Computed values

| formula | symmetry | case | functional | volume per atom [Å³/atom] |
|---|---|---|---|---|
| cubic LaCu3O4 | Pm-3n, #223 | at p = 4 GPa | r²SCAN | 11.6 |
| WMnFeGa | P-42m | - | MACE-MPA-0 (machine-learned potential) | 13.1 |